DFT results

Calculations on a Zn atom (bonded to 3 O and 1 H; to 4 O without the defect; 1.76 Å from the defect) at an O vacancy holding two H (charge 0; as two H on metals; the missing O was bonded to 1 In and 2 Ga; nearest metals Ga at 1.6 Å, In at 2.2 Å, Ga at 2.5 Å, Zn at 2.9 Å and Ga at 3.6 Å) in amorphous InGaZnO4 of low density (5.53 g/cm³) with r²SCAN (remark: not checked against measurements; a learned potential made the glass; with the core hole its sign may differ) yield a Zn 1s binding energy shift in the initial-state approximation, relative to the Zn mean in the pristine film of 0.73 eV and a defect-induced initial-state shift in the Zn 1s binding energy of the same atom of 0.44 eV.